crystal & symmetry & system & expt. & theory & work function [eV] \\
\hline
Mo3Hf2Si(21-30) slab & P6_3/mmc & - & - & r²SCAN & 3.80 \\
Hf5ZrN4 & C2/m & (401) surface & - & r²SCAN & 3.56 \\
GaCr3(210) slab & Fm-3m & - & - & r²SCAN & 4.12 \\
ScTi2B6 & P6/mmm & (10-11) surface & - & r²SCAN & 3.69 \\
Zn3Ag(110) slab & Pm-3m & - & - & r²SCAN & 4.42 \\
Mo2Si(103) slab & I4/mcm & - & - & r²SCAN & 4.31 \\
RuTcY(121) slab & Imma & - & - & r²SCAN & 3.54 \\
ScWB4 & P2/m & (016) surface & - & r²SCAN & 4.48 \\
dimolybdenum carbide(121) slab & Pbcn & - & Mo2C (phase not stated): work function 4.74 eV & LDA & 4.94 \\
Hf3CN(131) slab & C2/m & - & - & r²SCAN & 3.36 \\
thulium disulfide(110) slab & P4/nmm & - & - & r2SCAN+rVV10 & 4.13 \\
Mo6V2Ti(20-21) slab & P-31m & - & - & r²SCAN & 4.02 \\
CuTi3(210) slab & Pm-3n & - & - & PBEsol & 3.92 \\
CuPS(100) slab & Pnma & - & - & r²SCAN & 4.39 \\
AlCu2Ca(10-17) slab & R-3m & - & - & r²SCAN & 3.44 \\
Ti4C2ON(01-18) slab & R-3m & - & - & r²SCAN & 3.04 \\
TmPdSn & Pnma & (201) surface & - & r²SCAN & 3.76 \\
AlCu2LiS4(100) slab & I-4 & - & - & r²SCAN & 5.17 \\
Ga2Mo2C(10-10) slab & P6_3/mmc & - & - & r²SCAN & 4.28 \\
HfZrOs2 & Fm-3m & (211) surface & - & r²SCAN & 3.54 \\
Pt2Ag5H4 & I4/mmm & (001) surface & - & r2SCAN+D4 & 4.50 \\
ordered ScGa0.5Al2.5(112) slab & P4/mmm & - & - & r²SCAN & 4.31 \\
Hg5Ba(21-30) slab & P6/mmm & - & - & PBEsol & 3.71 \\
RuNaO2(110) slab & C2/m & - & - & r²SCAN & 3.94 \\
hexagonal zirconium monoxide(10-11) slab & P-62m & - & - & r²SCAN & 3.14 \\
MgHf3S6 & I41/amd & (001) surface & - & r2SCAN+rVV10 & 4.11 \\
Ti2Fe7Al2Si & Immm & (011) surface & - & r²SCAN & 4.02 \\
Ir3LaSiB(11-22) slab & P-6m2 & - & - & r²SCAN & 3.76 \\
Os2BaSi2(111) slab & Pnma & - & - & r²SCAN & 3.33 \\
Y4GaSe3 & I4/mmm & (100) surface & - & r²SCAN & 3.10 \\
BiSc2O2 & I4/mmm & (103) surface & - & r²SCAN & 3.76 \\
Zr4ScN4(100) slab & I4/m & - & - & r²SCAN & 2.74 \\